Au3Ni(110) slab in P4/mmm, film 10.2 angstroms in thickness
functional: vdW-DF3-opt1
calculated energy band gap: 0.00 eV

CuPdSr2As4, (110)-oriented film, roughly 8 angstroms thick, using the ordered phase's crystallographic axes, outermost palladium atoms replaced by platinum
functional: HSE06
calculated energy band gap: 0.00 eV

PdIrHfSc(110) slab in F-43m, film 9.2 angstroms in thickness
functional: HISS+SOC
calculated energy band gap: 0.00 eV

PtPdZn4 in C2/m, (100) surface, 4.1 Å film
functional: HISS
calculated energy band gap: 0.00 eV

TlRb2Br3(010) slab in Immm, film 10.1 angstroms in thickness
functional: HSE12
calculated energy band gap: 5.02 eV

CuCaO2 in Cmcm
functional: PBEsol+DMFT
calculated energy band gap: 1.55 eV
measured: CuCaO2 (P4/mmm): band gap 1.5 eV

Al2ScYN4(11-20) slab in R3m, film 4.7 angstroms in thickness
functional: HISS
calculated energy band gap: 2.45 eV

Fe3Pt2Pd in P2/m, (001) surface, 19.6 Å film
functional: GGA-PBEsol
calculated energy band gap: 0.00 eV

Sn4TiHf7 in C2/m
functional: GGA-PBEsol
calculated energy band gap: 0.00 eV

MnTa4(110) slab in I4/m, film 10.2 angstroms in thickness
functional: MGGAC
calculated energy band gap: 0.00 eV

La3IrAu in Cmcm
functional: BEEF-vdW
calculated energy band gap: 0.00 eV

MnIr5 in P2/m
functional: AM05
calculated energy band gap: 0.00 eV